DFT results

gaseous TaO(OMe) (name: methoxooxotantalum) was studied in ωB97X-D3(BJ), where its shortest Ta–O bond length (central atom to ligand) equals 1.702 Å, its center-to-ligand d_max(Ta–O) equals 1.849 Å and its O–Ta–O valence angle equals 109 °.
Within B2GP-PLYP-D3(BJ)//ωB97X-D3(BJ), the electron-induced heterolysis In(O2CH)3 → In(O2CH)2⁺ + O2CH⁻ in the gas phase (remark: not checked against measurements) is found to have a thermodynamic threshold energy at 0 K of 8.17 eV.
MoF2* → MoF* + F* on Mo(321) was studied in r²SCAN+rVV10//rev-vdW-DF2 (remark: the same calculation in rev-vdW-DF2 missed its lab check; the top lies below the separated reactants or products), where its activation barrier relative to the adsorbed reactant equals -0.02 eV.
An O atom (bonded to 1 In and 2 Ga; 3.94 Å from the defect) at an O vacancy holding one H (charge -1; as H on metal; the missing O was bonded to 1 In and 3 Ga; nearest metals In at 2.0 Å, Ga at 2.1 Å, Ga at 2.2 Å, Ga at 2.4 Å and Ga at 3.2 Å) in amorphous In-Ga oxide (In:Ga = 1:2) was studied in HSE06 on r²SCAN geometries (remark: such values missed their lab check; a learned potential made the glass; metals trap two of the electrons, and in HSE06 such forms are almost never as stable as charge +1), where its nuclear quadrupole coupling constant C_Q of ¹⁷O equals 3.26 MHz.
Within r²SCAN on r²SCAN+rVV10 geometries, intact adsorbed RuO4 on clean Ir(111) (coverage 0.98 per nm²) (remark: at best metastable, as a reacted form is lower) is found to have a work function (WF) of the surface with the adsorbed species of 6.07 eV.
the gas-phase ion-pair formation e⁻ + ScCl2Br → ScClBr⁺ + Cl⁻ + e⁻ was studied in r²SCAN-D4//ωB97X-D3(BJ) (remark: not checked against measurements), where its thermodynamic threshold energy at 0 K equals 8.60 eV.
An O atom (bonded to 3 Zn; 3.15 Å from the defect) at interstitial H (charge -1; as a hydroxyl; nearest metals Ga at 2.4 Å, Zn at 2.5 Å, Zn at 2.5 Å, Zn at 2.6 Å and Zn at 3.0 Å) in a-Ga-Zn-O (cation ratio Ga:Zn = 1:5) was studied in HSE06 on r²SCAN geometries (remark: such values missed their lab check; a learned potential made the glass; it may ionize in a larger cell; metals trap two of the electrons, and in HSE06 such forms are almost never as stable as charge +1; includes a lasting rearrangement of the glass), where its nuclear quadrupole coupling constant C_Q of ¹⁷O equals 4.48 MHz.
The N recoil in hexagonal aluminum nitride (AlN) [P63mc] (wurtzite structure, bonded to 4 Al, 192-atom cell at 0 K, kicked about 3° off [000-1], 3° from pointing at a bonded neighbour, on a line that passes 0.1 Å from the Al atom 1.9 Å ahead, one trajectory after a recoil of 117 eV) was studied in r²SCAN molecular dynamics, where its kinetic energy of the primary knock-on atom at 2.25 fs equals 86.08 eV, its kinetic energy of the primary knock-on atom at 3.47 fs equals 24.02 eV, its kinetic energy of the primary knock-on atom at 5.23 fs equals 6.70 eV, its kinetic energy of the primary knock-on atom at 7.95 fs equals 17.24 eV, its kinetic energy of the primary knock-on atom at 11.56 fs equals 17.78 eV and its kinetic energy of the primary knock-on atom at 17.52 fs equals 11.25 eV.
Within r²SCAN + T-matrix and Boltzmann transport, F at an interstitial site (F_i) in beta-gallium oxide [C2/m] (charge -1, no free-carrier scattering, 1e20 defects/cm³) (remark: this method missed its lab check on dopants that give free carriers; the defect's scattering is probably a little low) is found to have an average phonon-defect scattering rate at 1.5 THz due to force-constant changes only of 1.3 ns⁻¹, an average phonon-defect scattering rate at 2 THz due to force-constant changes only of 5.8 ns⁻¹, an average phonon-defect scattering rate at 3 THz due to force-constant changes only of 30 ns⁻¹, an average phonon-defect scattering rate at 4 THz due to force-constant changes only of 80 ns⁻¹ and an average phonon-defect scattering rate at 6 THz due to force-constant changes only of 80 ns⁻¹.
Within HSE06 on r²SCAN geometries, an O atom (bonded to 2 Ga and 2 Zn; 3.40 Å from the defect) at interstitial H (charge -1; as H on metal; nearest metals Zn at 1.6 Å, Zn at 1.9 Å, Zn at 2.6 Å, Ga at 2.8 Å and Zn at 3.2 Å) in In-Ga-Zn oxide (amorphous, 1:1:2 metal atomic ratio) (remark: such values missed their lab check; a learned potential made the glass; usually not the lowest form at this charge) is found to have a nuclear quadrupole coupling constant C_Q of ¹⁷O of -2.04 MHz.
Within r²SCAN, an excess Ru atom dissolved in P-doped SiO2 glass with P:Si of 1:8 (charge +3, mean over cells' lowest sites) (remark: this method missed its lab check; the glass is a bond-switching model) is found to have a distance between Ru and the closest atom of 1.84 Å.
The reaction Cl(surface) + 1/2 F2(g) → F(surface) + 1/2 Cl2(g) on Si(100)(2×1)-Cl (one Cl atop each dimer atom) with 0.8 F per nm² substituted for Cl (1.18 nm² cell) was studied in HSE06//r²SCAN+rVV10 (remark: r2SCAN+rVV10 missed its lab check on metals), where its coverage-averaged reaction energy, 0 → this coverage equals -2.14 eV.
Within transition-state theory on ωB97M-V//r²SCAN+rVV10, (1,3-cyclohexadiene)(p-cymene)ruthenium adsorbed on amorphous HfO2 with 6.7 OH/nm² (1.19 nm² cell, gas at 10 Pa) (remark: not checked against measurements; one patch of a glass that a learned potential made) is found to have a common logarithm of the fraction of sites occupied by the intact molecule at equilibrium at 250 °C, disregarding reactions of -0.3.
Within HSE06 on r²SCAN geometries, an O atom (bonded to 2 In and 1 Zn; 3.72 Å from the defect) at an O vacancy holding one H (charge +1; as H on metal; the missing O was bonded to 1 In, 1 Ga and 1 Zn; nearest metals Ga at 2.0 Å, Zn at 2.0 Å, In at 2.5 Å, Zn at 3.2 Å and In at 3.4 Å) in InGaZnO4 (amorphous) (remark: such values missed their lab check; a learned potential made the glass) is found to have a nuclear quadrupole coupling constant C_Q of ¹⁷O of 5.24 MHz.
Within RPBE-D3//r²SCAN+rVV10, Ti(NMe2)4 adsorbed on β-Si3N4(0001) with 6.0 NH2 and 6.0 NH per nm² (coverage 0.67 per nm², intact) (remark: not checked against measurements) is found to have an adsorption energy, negative when adsorption is favourable of -0.91 eV.
Within rev-vdW-DF2, an ordered monolayer of the phosphonic acid C12H27O3P (R-PO(OH)2 → RPO3* + H2, R = dodecyl) on clean Au(111) (remark: not checked against measurements; without the herringbone reconstruction; a small difference, which magnifies errors) is found to have a ΔE_rxn per additional molecule for a coverage change from 3.43 to 3.92 nm⁻² (exothermic if negative) of 0.1 eV and a ΔE_rxn per additional molecule for a coverage change from 3.92 to 4.58 nm⁻² (exothermic if negative) of 0.6 eV.